Calculated properties

HSE06 hybrid DFT gives a N atom occupying an O lattice site adjacent to a B atom occupying a Si lattice site in quartz (SiO2) [P3221, no. 154] (charge +1, spin 1/2, about C1 symmetry, nucleus: O with 2 Si at 1.60 to 1.64 Å, 2.88 Å from the atom with the most spin) an isotropic hyperfine interaction with the oxygen-17 nucleus of -2.58 MHz, an electron–nuclear dipolar coupling constant T for ¹⁷O (A∥ = A_iso + 2T) of -1.29 MHz, a ¹⁷O CQ of -5.96 MHz, an electric field gradient asymmetry parameter of 0.16, a site spin magnetisation (Voronoi-cell integration) of 0.006 electrons and a PAW-sphere p spin population of the atom of 0.005 electrons.
PBEsol on HSE06 geometries predicts that N on O's site next to a vacancy of O in HfO2 [Pca21] (charge 0, spin 1/2, on the O site with 3 Hf at a mean 2.10 Å and the O site with 4 Hf at a mean 2.18 Å, about C1 symmetry, nucleus: O with 4 Hf at 2.13 to 2.29 Å, 2.13 Å from the atom with the most spin) (remark: the electron may be partly the host's own) has an isotropic hyperfine interaction with the oxygen-17 nucleus of -13.8 MHz, an electron–nuclear dipolar coupling constant T for ¹⁷O (A∥ = A_iso + 2T) of -2.00 MHz, a ¹⁷O CQ of -1.11 MHz and a site spin magnetisation (Voronoi-cell integration) of 0.015 electrons.